Au7Hg [P-6m2] by DFT (r2SCAN) => calculated energy band gap 0.00 eV
Hf3OTe2 [Immm], nonmagnetic calculation by r2SCAN+rVV10 => mass per unit volume 10.36 g/cm3, E_coh 5.81 eV/atom, density of states at the Fermi level 0.42 per eV per atom
NiPt2Si3 [P212121] by DFT (r2SCAN) => total magnetic moment per atom 0.00 μB per atom
Fe2ReIn [Cmcm] by DFT (r2SCAN) => cell volume per atom 16.1 Å3/atom